Relaxed structures from a DFT study of interstitial F near the interface of amorphous Al2O3 on amorphous InGaZn4O7

They can include metastable forms and reference structures, such as a clean host or a free molecule. Learned potentials proposed many of the starting structures, and made any amorphous part.

A periodic cell (Al52FGa11In11O155Zn44, charge +1), relaxed in r2SCAN:
274
Lattice="11 0 0 0 11 0 0 0 25.5228" pbc="T T T"
Zn 3.486 4.363 0.093
O 5.438 3.877 0.21
O 8.545 7.74 0.185
Zn 0.52 1.276 0.289
Al 10.638 4.572 0.383
Zn 5.064 8.643 0.394
Ga 6.631 0.477 0.528
Zn 2.181 7.017 0.456
Zn 10.481 7.874 0.495
O 6.988 9.707 0.588
In 7.533 5.81 0.713
O 3.175 8.856 0.791
Zn 8.583 2.285 1.429
O 2.945 5.595 1.435
O 5.972 7.194 1.435
O 3.902 1.851 1.659
O 10.382 1.535 1.868
O 6.844 1.354 2.125
O 7.725 3.962 2.075
O 0.851 7.584 2.105
In 7.721 8.442 2.14
O 10.816 4.463 2.167
In 5.658 3.174 2.296
Zn 4.431 6.5 2.393
Zn 1.325 5.674 2.617
O 8.644 6.575 2.57
Zn 2.343 8.911 2.662
Zn 10.714 10.868 2.846
O 1.655 10.698 2.91
Ga 3.025 0.949 3.035
O 9.517 9.343 2.97
Zn 0.31 2.753 3.191
O 4.831 4.864 3.336
Zn 10.47 7.68 3.564
O 3.765 7.898 3.619
In 8.921 4.795 3.651
O 6.924 9.576 3.664
O 2.148 2.43 3.797
O 4.377 10.971 3.8
Zn 6.292 0.604 3.854
O 5.457 2.493 4.391
Zn 5.231 8.947 4.445
O 1.934 5.453 4.463
Ga 8.621 10.003 4.617
O 10.181 3.344 4.726
In 3.402 3.827 4.707
O 10.267 0.145 4.814
Zn 5.718 5.738 4.84
O 0.908 8.368 4.855
O 9.942 6.283 5.034
Zn 2.587 7.291 5.087
O 7.545 5 5.282
O 7.653 0.436 5.354
Zn 0.943 10.289 5.369
O 6.34 7.377 5.559
Zn 4.293 0.546 5.671
In 0.363 4.803 5.763
O 8.912 8.621 5.798
Zn 9.429 1.575 5.918
Ga 8.111 6.846 5.911
O 4.65 4.644 6.112
O 2.448 0.242 6.162
In 6.448 3.225 6.191
O 5.031 9.759 6.206
O 1.854 3.579 6.646
In 10.732 7.912 6.624
O 3.273 7.716 6.829
Zn 6.626 10.8 6.907
O 5.396 1.457 7.022
Zn 1.553 1.651 7.024
O 8.209 2.463 7.151
Zn 5.373 8.147 7.241
O 0.591 6.145 7.431
O 0.779 9.509 7.404
Zn 2.896 9.605 7.375
O 10.73 1.484 7.577
O 8.76 6.874 7.723
Zn 4.7 5.113 7.992
O 6.263 4.027 8.226
Zn 2.368 6.784 8.219
O 6.753 9.597 8.407
Zn 9.741 2.859 8.544
Ga 2.004 3.833 8.514
O 5.623 6.751 8.529
Zn 4.272 1.189 8.576
Zn 0.077 10.841 8.614
Zn 7.039 2.35 8.8
O 2.585 2.108 8.858
Zn 7.321 5.606 8.853
O 3.871 10.305 8.921
Zn 10.269 5.708 8.954
O 3.133 5.123 9.129
In 8.34 8.491 9.134
O 8.816 4.455 9.341
O 0.423 3.999 9.407
O 9.531 10.122 9.644
O 2.384 7.722 9.841
O 5.734 1.383 9.924
O 8.608 2.031 10.088
Zn 5.701 10.216 10.063
O 10.463 7.153 10.226
O 1.178 10.954 10.235
O 7.548 7.056 10.414
Zn 5.537 7.264 10.388
In 2.864 9.598 10.68
Ga 8.57 0.338 10.78
In 2.179 1.68 10.943
Ga 1.105 7.249 11.042
Ga 8.469 3.681 11.11
Zn 3.495 5.093 11.22
O 4.78 8.825 11.235
Zn 10.788 9.918 11.338
O 7.2 10.314 11.317
Ga 5.434 2.47 11.373
O 3.728 3.171 11.447
O 6.649 3.881 11.372
Zn 0.43 4.397 11.375
Zn 9.008 6.945 11.71
O 3.518 0.307 11.795
O 9.633 4.965 11.827
O 4.968 6.122 11.936
O 1.728 5.763 12.046
O 1.217 8.802 12.02
O 0.728 2.632 12.096
O 9.772 0.34 12.168
O 9.419 8.63 12.626
Zn 6.501 5.303 12.77
O 8.559 2.681 12.912
Ga 10.233 1.885 13.033
Zn 4.76 7.831 12.964
Zn 7.75 9.552 13.005
O 5.683 1.617 13.113
Al 4.136 0.559 13.398
O 8.025 6.229 13.626
Zn 0.035 8.63 13.67
Zn 9.708 5.325 13.783
O 3.046 7.553 13.87
Al 2.049 6.085 13.993
Ga 7.164 2.417 14.082
Zn 1.59 2.79 14.085
Zn 4.376 3.248 14.104
O 6.336 8.318 14.09
O 3.194 1.72 14.22
O 2.846 4.483 14.218
O 0.296 6.754 14.245
O 6.223 4.058 14.334
O 4.24 10.031 14.338
O 0.195 1.351 14.435
O 10.807 3.947 14.362
O 7.243 10.589 14.617
O 1.273 9.683 14.779
Al 2.878 8.954 14.914
Al 7.573 7.333 14.959
Al 5.78 9.774 15.251
Al 0.456 0.072 15.528
O 7.861 1.85 15.72
O 8.973 7.971 15.827
Al 8.176 0.142 15.965
O 4.42 5.713 16.04
O 1.897 6.014 16.013
Al 0.294 6.758 16.05
O 9.821 10.514 16.013
Al 10.919 3.911 16.082
Al 3.063 4.457 16.141
Al 5.955 4.776 16.055
O 4.681 3.248 16.241
O 1.627 3.292 16.232
O 6.902 6.373 16.261
O 5.344 0.226 16.603
O 10.163 5.528 16.598
O 3.187 8.437 16.569
O 6.169 8.848 16.7
O 7.467 4.163 16.907
O 1.186 0.568 16.967
O 0.362 8.241 17.039
Al 9.76 9.014 16.957
O 9.929 2.987 17.113
Al 4.98 1.84 17.285
Al 8.119 2.576 17.368
Al 3.529 6.537 17.395
Al 1.768 2.057 17.501
Al 8.566 5.425 17.48
O 7.752 10.828 17.676
Al 6.446 7.455 17.814
Al 1.942 8.7 17.798
O 3.112 4.739 17.962
Al 6.067 10.185 17.962
O 3.398 1.702 18.196
O 6.42 2.315 18.294
O 5.022 6.593 18.46
O 7.84 6.628 18.578
O 2.41 7.23 18.621
O 9.552 9.41 18.682
O 8.968 1.786 18.829
O 1.069 3.038 18.796
O 2.175 10.057 18.853
Al 10.234 3.068 18.99
O 9.15 4.537 19.048
O 6.116 8.785 19.128
Al 8.924 0.077 19.17
O 5.076 0.006 19.302
Al 3.339 0.293 19.293
Al 2.313 4.295 19.42
Al 6.634 3.001 19.912
O 6.523 4.741 20.037
O 1.045 5.404 20.055
Al 8.217 5.631 20.132
Al 5.19 5.871 20.058
Al 10.014 8.473 20.074
O 0.736 8.437 20.228
O 10.698 0.263 20.297
Al 1.988 7.06 20.333
O 9.454 6.918 20.492
Al 1.164 10.169 20.463
O 7.737 10.909 20.52
O 3.593 5.416 20.617
Al 5.086 8.595 20.561
O 10.58 3.043 20.846
O 2.52 0.311 20.872
Al 6.042 0.317 20.852
O 5.462 2.046 20.87
F 7.918 2.751 20.965
O 2.752 3.048 20.965
O 3.343 8.279 20.974
O 5.832 7.093 21.212
Al 0.329 4.515 21.363
O 9.433 9.17 21.607
Al 10.736 1.474 21.651
O 5.302 9.939 21.674
Al 4.235 2.542 21.999
O 2.091 3.888 22.011
O 8.349 5.556 22.024
O 1.842 6.638 22.13
Al 9.018 7.3 22.192
Al 8.405 10.539 22.187
O 0.895 10.097 22.442
Al 3.298 5.372 22.503
O 9.287 1.129 22.588
Al 2.316 0.291 22.662
O 4.662 4.043 22.85
Al 2.981 8.055 22.764
O 6.793 0.427 22.884
O 3.953 1.084 22.91
O 1.093 1.691 22.881
O 10.712 4.802 22.98
O 7.623 7.887 23.039
Al 5.975 7.183 23.093
O 4.204 6.801 23.19
O 10.43 7.506 23.272
Al 8.846 4.611 23.386
Al 10.573 9.32 23.432
Al 5.055 10.519 23.402
Al 7.903 1.683 23.549
O 7.479 3.389 23.489
O 3.249 9.781 23.487
Al 0.805 6.366 23.68
Al 1.538 3.234 23.846
O 8.903 9.95 23.873
O 2.187 5.025 24.006
Al 5.976 4.207 24.072
O 5.748 8.855 24.099
O 6.513 5.855 24.237
O 1.928 7.824 24.244
Al 7.681 8.863 24.566
O 2.986 2.745 24.736
Al 2.087 9.54 25.008
O 5.041 0.364 25.105
O 0.262 9.502 25.135
O 0.333 3.123 25.168
O 9.038 4.742 25.158
O 2.134 0.328 25.347
O 7.999 1.44 25.275
O 0.324 6.123 25.439
Al 3.603 1.331 25.514

A periodic cell (Al52FGa11In11O155Zn44, charge +1), relaxed in r2SCAN:
274
Lattice="11 0 0 0 11 0 0 0 25.5228" pbc="T T T"
O 2.216 0.33 0.051
Al 3.657 1.362 0.083
Zn 3.614 4.41 0.064
Zn 0.589 1.337 0.225
O 5.562 3.907 0.18
O 8.602 7.764 0.191
Al 10.723 4.59 0.362
Zn 2.298 6.974 0.38
Zn 10.56 7.919 0.438
Zn 5.128 8.658 0.387
Ga 6.694 0.522 0.518
O 7.051 9.751 0.598
In 7.598 5.827 0.666
O 3.249 8.848 0.812
O 6.048 7.213 1.447
Zn 8.659 2.325 1.467
O 3.026 5.611 1.459
O 3.988 1.883 1.743
O 10.46 1.564 1.861
O 6.907 1.377 2.142
O 7.787 4.005 2.082
O 0.899 7.616 2.102
In 7.78 8.466 2.132
O 10.882 4.485 2.157
In 5.733 3.203 2.284
Zn 4.5 6.525 2.393
Zn 1.382 5.717 2.59
O 8.737 6.623 2.596
Zn 2.394 8.895 2.64
Zn 10.746 10.901 2.811
O 9.569 9.371 2.983
Ga 3.072 0.953 3.071
O 1.699 10.672 3.079
Zn 0.354 2.791 3.185
O 4.893 4.877 3.342
Zn 10.501 7.67 3.525
O 3.824 7.903 3.647
In 8.962 4.833 3.658
O 6.98 9.595 3.678
O 2.175 2.425 3.832
O 4.426 10.978 3.848
Zn 6.338 0.618 3.853
O 5.514 2.497 4.399
Zn 5.292 8.951 4.446
O 1.969 5.476 4.464
Ga 8.683 10.014 4.624
O 10.207 3.369 4.725
In 3.433 3.853 4.665
O 10.309 0.168 4.813
Zn 5.744 5.766 4.851
O 0.951 8.368 4.861
O 9.966 6.314 5.069
Zn 2.635 7.309 5.102
Zn 1.064 10.32 5.196
O 7.57 5.027 5.289
O 7.703 0.442 5.382
O 6.352 7.393 5.606
Zn 4.324 0.539 5.713
In 0.392 4.833 5.76
O 8.924 8.648 5.841
Zn 9.443 1.575 5.921
Ga 8.133 6.864 5.939
O 4.66 4.651 6.102
O 2.474 0.239 6.196
In 6.465 3.245 6.167
O 5.09 9.766 6.211
O 1.848 3.58 6.649
In 10.767 7.952 6.6
O 3.305 7.747 6.87
Zn 6.673 10.791 6.92
Zn 1.526 1.653 6.993
O 5.426 1.451 7.069
O 8.198 2.469 7.149
Zn 5.371 8.177 7.278
O 0.593 6.176 7.441
Zn 2.811 9.61 7.444
O 0.793 9.505 7.459
O 10.709 1.493 7.572
O 8.723 6.865 7.757
Zn 4.668 5.093 7.98
O 6.255 4.034 8.212
Zn 2.358 6.793 8.24
O 6.715 9.527 8.402
Zn 9.713 2.872 8.544
Ga 1.977 3.821 8.512
O 5.579 6.734 8.533
Zn 4.23 1.185 8.584
Zn 0.052 10.85 8.613
Zn 6.974 2.327 8.781
O 2.549 2.096 8.867
Zn 7.287 5.61 8.862
Zn 10.227 5.718 8.925
O 3.857 10.287 8.961
O 3.109 5.116 9.12
In 8.356 8.48 9.193
O 8.774 4.46 9.335
O 0.379 3.997 9.375
O 9.507 10.149 9.637
O 5.684 1.371 9.939
O 2.319 7.736 9.861
Zn 5.647 10.191 10.046
O 8.545 2.026 10.052
O 10.369 7.147 10.234
O 1.158 10.96 10.236
O 7.483 7.029 10.406
Zn 5.486 7.246 10.406
In 2.815 9.588 10.737
Ga 8.537 0.351 10.777
In 2.134 1.681 10.97
Ga 1.015 7.262 11.043
Ga 8.392 3.636 11.109
Zn 3.433 5.077 11.22
O 7.173 10.268 11.231
O 6.573 3.875 11.318
Zn 0.394 4.353 11.342
O 4.746 8.811 11.269
Ga 5.378 2.449 11.4
Zn 10.771 10.012 11.386
O 3.673 3.159 11.45
Zn 8.925 6.894 11.726
O 9.591 4.881 11.797
O 3.443 0.293 11.857
O 4.907 6.108 11.938
O 1.666 5.745 11.979
O 1.118 8.808 12.038
O 0.697 2.627 12.141
O 9.716 0.405 12.17
O 9.27 8.648 12.567
Zn 6.425 5.238 12.76
O 8.42 2.619 12.913
Zn 4.677 7.777 13.01
Zn 7.642 9.598 12.985
O 5.596 1.62 13.129
Ga 10.156 1.954 13.139
Al 4.088 0.522 13.458
O 7.982 6.172 13.524
Zn 9.648 5.208 13.742
Zn 10.83 8.588 13.669
O 2.919 7.527 13.823
Al 1.9 6.061 13.931
O 0.125 6.646 14.039
Zn 1.557 2.662 14.142
Zn 4.31 3.267 14.147
O 6.304 8.254 14.12
Ga 7.09 2.348 14.162
O 2.725 4.452 14.183
O 3.196 1.679 14.345
O 6.189 4.05 14.345
O 0.21 1.179 14.374
O 10.554 3.687 14.36
O 4.096 9.963 14.378
O 7.01 10.623 14.493
Al 7.64 7.281 14.874
Al 2.69 8.891 14.911
O 1.049 9.564 14.85
Al 5.66 9.615 15.245
O 9.251 7.754 15.554
Al 0.205 10.972 15.59
O 7.75 1.767 15.824
O 1.599 5.991 15.828
Al 10.946 6.836 15.906
O 4.314 5.778 15.982
O 9.546 10.472 16.01
Al 7.832 10.976 16.017
Al 10.791 3.845 16.08
Al 2.871 4.583 16.096
Al 5.882 4.817 16.054
O 1.514 3.288 16.223
O 4.637 3.304 16.208
O 6.83 6.445 16.176
O 5.557 0.206 16.534
O 10.038 5.431 16.505
O 2.835 8.284 16.558
O 5.232 8.711 16.774
O 7.489 9.164 16.808
O 7.402 4.175 16.947
O 0.857 0.583 17.031
Al 9.39 8.942 16.962
Al 4.926 1.81 17.113
O 9.873 2.943 17.217
O 0.088 8.157 17.169
Al 3.611 6.627 17.438
Al 1.661 2.009 17.463
Al 8.021 2.559 17.486
Al 8.582 5.339 17.543
Al 6.467 7.517 17.716
F 7.623 0.209 17.94
O 3.327 1.498 17.866
O 3.012 4.857 17.874
Al 1.668 8.579 17.948
Al 5.929 10.068 17.923
O 6.223 2.354 18.238
O 5.114 6.532 18.445
O 7.844 6.624 18.501
O 2.503 7.242 18.691
O 9.449 9.565 18.711
O 2.143 10.055 18.792
O 1.155 2.957 18.874
O 8.886 1.91 19.059
Al 10.266 3.106 19.082
O 9.216 4.591 19.102
O 6.131 8.79 19.132
Al 3.298 0.314 19.193
O 5.051 0.04 19.258
Al 9.092 0.206 19.415
Al 2.523 4.208 19.417
Al 5.777 3.14 19.726
O 3.965 3.174 20.049
Al 9.995 8.549 20.034
O 6.518 4.716 20.077
O 1.196 5.296 20.091
Al 8.228 5.655 20.143
Al 5.254 5.956 20.104
O 0.738 8.429 20.07
O 10.736 0.299 20.335
Al 2.119 6.948 20.377
Al 1.213 10.149 20.442
O 9.332 7.045 20.456
Al 5.115 8.66 20.598
O 7.797 10.897 20.615
Al 6.103 0.352 20.749
O 3.627 5.631 20.666
O 2.501 0.417 20.777
O 10.609 3.044 20.933
O 3.366 8.377 21.005
O 5.872 2.051 21.111
O 5.908 7.172 21.227
Al 0.646 4.361 21.447
O 9.557 9.229 21.649
Al 10.792 1.475 21.727
O 5.373 10.03 21.665
Al 4.222 2.666 21.825
O 8.443 5.565 22.027
O 2.271 3.74 22.071
O 1.879 6.661 22.163
Al 9.068 7.322 22.192
Al 8.423 10.514 22.281
O 1.023 10.041 22.357
Al 3.351 5.358 22.535
Al 2.409 0.317 22.58
O 9.283 1.162 22.57
O 3.99 1.177 22.779
O 4.764 4.098 22.805
Al 3.024 8.103 22.78
O 1.123 1.611 22.965
O 10.853 4.805 22.983
O 7.681 7.957 23.029
O 6.897 0.334 23.112
Al 6.021 7.239 23.113
O 4.255 6.853 23.193
O 10.484 7.504 23.274
O 7.596 3.397 23.407
Al 9.005 4.597 23.35
Al 10.666 9.32 23.379
Al 5.135 10.618 23.399
O 3.311 9.874 23.519
Al 7.951 1.686 23.604
Al 0.865 6.369 23.676
Al 1.699 3.272 23.809
O 9.025 9.956 23.923
Al 6.079 4.225 24.002
O 2.33 5.102 24.105
O 5.8 8.887 24.111
O 6.579 5.889 24.221
O 1.984 7.883 24.251
Al 7.747 8.91 24.575
O 3.071 2.75 24.794
Al 2.168 9.589 25.042
O 5.084 0.434 25.119
O 0.441 3.167 25.133
O 9.118 4.749 25.136
O 0.345 9.557 25.097
O 8.08 1.512 25.327
O 0.387 6.157 25.443

A periodic cell (Al52FGa11In11O155Zn44, net moment 1 μB), relaxed in r2SCAN:
274
Lattice="11 0 0 0 11 0 0 0 25.5228" pbc="T T T"
O 2.164 0.308 0.005
Al 3.608 1.339 0.066
Zn 3.548 4.367 0.138
Zn 0.529 1.302 0.223
O 5.488 3.87 0.224
O 8.556 7.762 0.196
Zn 2.265 6.915 0.329
Al 10.652 4.587 0.382
Zn 5.073 8.634 0.386
Ga 6.634 0.495 0.524
Zn 10.508 7.91 0.49
O 6.984 9.724 0.595
In 7.55 5.821 0.692
O 3.186 8.813 0.788
Zn 8.609 2.288 1.423
O 5.99 7.203 1.445
O 2.97 5.609 1.488
O 3.959 1.84 1.727
O 10.411 1.544 1.855
O 6.874 1.352 2.132
O 7.756 3.965 2.076
O 0.834 7.61 2.11
In 7.728 8.453 2.139
O 10.829 4.479 2.17
In 5.698 3.178 2.307
Zn 4.455 6.518 2.412
Zn 1.325 5.722 2.6
O 8.652 6.588 2.582
Zn 2.344 8.879 2.628
Zn 10.718 10.884 2.82
O 9.525 9.359 2.969
O 1.668 10.664 3.047
Ga 3.042 0.936 3.072
Zn 0.324 2.77 3.176
O 4.86 4.867 3.343
In 8.932 4.805 3.65
Zn 10.464 7.682 3.556
O 3.779 7.91 3.634
O 6.941 9.58 3.675
O 2.152 2.425 3.81
O 4.401 10.967 3.835
Zn 6.311 0.608 3.86
O 5.483 2.494 4.401
O 1.937 5.464 4.457
Zn 5.243 8.961 4.453
Ga 8.643 10.013 4.617
O 10.191 3.353 4.722
In 3.407 3.842 4.685
O 10.283 0.155 4.806
Zn 5.729 5.746 4.849
O 0.914 8.364 4.86
O 9.94 6.296 5.042
Zn 2.595 7.296 5.087
Zn 1.018 10.308 5.24
O 7.555 5.005 5.286
O 7.671 0.439 5.365
O 6.35 7.38 5.573
Zn 4.314 0.539 5.705
In 0.367 4.819 5.755
O 8.918 8.635 5.811
Zn 9.437 1.581 5.91
Ga 8.124 6.855 5.914
O 4.642 4.652 6.108
O 2.459 0.244 6.17
In 6.454 3.236 6.187
O 5.062 9.762 6.222
O 1.845 3.582 6.64
In 10.75 7.944 6.615
O 3.272 7.728 6.833
Zn 6.654 10.793 6.92
O 5.418 1.458 7.049
Zn 1.538 1.651 7.004
O 8.208 2.47 7.146
Zn 5.365 8.148 7.247
O 0.585 6.161 7.426
O 0.787 9.513 7.434
Zn 2.854 9.606 7.4
O 10.722 1.495 7.575
O 8.746 6.876 7.731
Zn 4.683 5.107 7.99
O 6.251 4.03 8.22
Zn 2.364 6.785 8.215
O 6.77 9.601 8.431
Zn 9.714 2.87 8.532
Ga 1.986 3.832 8.504
O 5.596 6.75 8.535
Zn 4.255 1.188 8.577
Zn 0.059 10.853 8.608
Zn 7.004 2.338 8.786
Zn 7.299 5.622 8.845
O 2.572 2.111 8.851
Zn 10.24 5.719 8.925
O 3.867 10.303 8.927
O 3.114 5.122 9.125
In 8.367 8.495 9.151
O 8.791 4.468 9.331
O 0.397 4.005 9.382
O 9.52 10.152 9.663
O 2.368 7.733 9.834
O 5.706 1.384 9.935
O 8.574 2.043 10.072
Zn 5.704 10.22 10.066
O 10.421 7.165 10.209
O 1.181 10.97 10.22
O 7.525 7.07 10.415
Zn 5.52 7.274 10.39
In 2.857 9.605 10.686
Ga 8.558 0.367 10.808
In 2.165 1.689 10.941
Ga 1.067 7.269 11.012
Ga 8.427 3.686 11.091
Zn 3.473 5.088 11.221
O 4.772 8.835 11.249
Zn 0.398 4.399 11.339
Zn 10.792 9.995 11.348
O 7.174 10.364 11.347
Ga 5.412 2.465 11.388
O 3.706 3.166 11.438
O 6.61 3.889 11.361
Zn 8.975 6.953 11.72
O 3.478 0.307 11.831
O 9.602 4.959 11.807
O 4.94 6.127 11.931
O 1.69 5.771 12.005
O 1.185 8.818 11.995
O 0.733 2.66 12.102
O 9.784 0.416 12.167
O 9.371 8.663 12.598
Zn 6.463 5.297 12.77
O 8.5 2.677 12.899
Zn 4.737 7.825 12.974
Zn 7.705 9.561 13.014
O 5.657 1.616 13.13
Ga 10.213 1.971 13.084
Al 4.121 0.541 13.427
O 7.992 6.232 13.607
Zn 10.988 8.636 13.624
Zn 9.66 5.292 13.758
O 3 7.536 13.838
Al 1.975 6.077 13.934
Ga 7.14 2.42 14.103
Zn 1.605 2.743 14.063
O 0.183 6.737 14.13
O 6.319 8.314 14.102
Zn 4.371 3.235 14.164
O 2.817 4.469 14.156
O 3.208 1.696 14.289
O 10.674 3.828 14.323
O 6.208 4.068 14.34
O 0.229 1.286 14.389
O 4.213 10.002 14.363
O 7.218 10.586 14.633
O 1.236 9.616 14.776
Al 2.85 8.905 14.922
Al 7.561 7.318 14.961
Al 5.763 9.766 15.274
Al 0.416 0.014 15.499
O 7.845 1.85 15.74
O 1.739 5.975 15.845
O 9.019 7.907 15.808
Al 0.16 6.781 15.949
Al 8.142 0.14 15.989
Al 10.874 3.894 16.045
O 4.37 5.74 16.004
O 9.777 10.478 15.994
Al 2.957 4.538 16.066
Al 5.918 4.779 16.073
O 1.586 3.273 16.176
O 4.707 3.27 16.26
O 6.862 6.377 16.256
O 10.106 5.5 16.531
O 5.359 0.22 16.603
O 3.158 8.375 16.578
O 6.185 8.84 16.718
O 1.137 0.493 16.945
O 7.447 4.162 16.922
O 0.341 8.202 17.038
Al 9.743 8.991 16.966
O 9.923 2.98 17.118
Al 4.993 1.847 17.288
Al 1.739 1.994 17.408
Al 8.111 2.577 17.401
Al 3.579 6.541 17.438
Al 8.571 5.394 17.498
O 7.742 10.816 17.702
O 2.989 4.824 17.844
Al 6.452 7.436 17.832
Al 1.915 8.65 17.826
Al 6.054 10.186 17.983
O 3.369 1.637 18.069
O 6.418 2.316 18.331
O 5.062 6.509 18.48
O 7.859 6.619 18.573
O 2.448 7.215 18.658
O 9.536 9.386 18.685
O 8.992 1.759 18.827
O 1.08 2.935 18.757
O 2.188 10.028 18.858
Al 10.251 3.044 19.022
O 9.193 4.532 19.041
O 6.04 8.773 19.131
Al 8.932 0.061 19.202
O 5.06 0.047 19.304
Al 3.315 0.315 19.26
Al 2.307 4.178 19.273
Al 6.609 2.998 19.971
O 6.575 4.749 20.077
O 1.147 5.284 20.088
Al 5.247 5.861 20.118
Al 10.014 8.465 20.086
O 3.662 3.379 20.171
Al 8.268 5.594 20.16
O 0.739 8.397 20.197
O 10.668 0.215 20.299
Al 1.994 6.983 20.362
O 9.43 6.927 20.503
Al 1.164 10.144 20.454
O 7.723 10.879 20.535
Al 5.053 8.599 20.596
O 2.447 0.421 20.814
O 3.648 5.522 20.756
Al 6.031 0.323 20.862
F 8.008 2.82 20.903
O 10.671 2.991 20.863
O 5.583 2.022 21.026
O 3.314 8.28 21.001
O 5.839 7.124 21.242
Al 0.612 4.339 21.469
O 9.446 9.165 21.624
Al 10.737 1.424 21.675
O 5.258 9.965 21.678
Al 4.103 2.69 21.847
O 8.37 5.552 22.057
O 2.188 3.756 22.188
O 1.827 6.601 22.165
Al 9.011 7.287 22.21
Al 8.39 10.515 22.206
O 0.93 10.057 22.387
Al 2.32 0.322 22.622
O 9.259 1.114 22.571
Al 3.282 5.326 22.619
O 3.896 1.182 22.827
Al 2.962 8.067 22.782
O 6.803 0.374 22.941
O 4.696 4.07 22.869
O 1.035 1.607 22.978
O 10.774 4.783 22.984
Al 5.96 7.202 23.125
O 7.619 7.897 23.053
O 4.19 6.836 23.234
O 10.422 7.504 23.285
Al 8.924 4.573 23.367
Al 10.59 9.316 23.412
Al 5.041 10.581 23.399
O 7.519 3.384 23.483
O 3.239 9.84 23.506
Al 7.895 1.67 23.551
Al 0.783 6.357 23.684
Al 1.603 3.255 23.858
O 8.925 9.946 23.883
Al 6.007 4.2 24.061
O 5.745 8.883 24.103
O 2.262 5.124 24.187
O 1.895 7.875 24.234
O 6.496 5.868 24.264
Al 7.685 8.882 24.572
O 2.974 2.744 24.844
Al 2.096 9.561 25.037
O 5.041 0.417 25.093
O 9.056 4.747 25.148
O 0.267 9.554 25.119
O 0.347 3.149 25.161
O 8.014 1.445 25.279
O 0.31 6.153 25.454
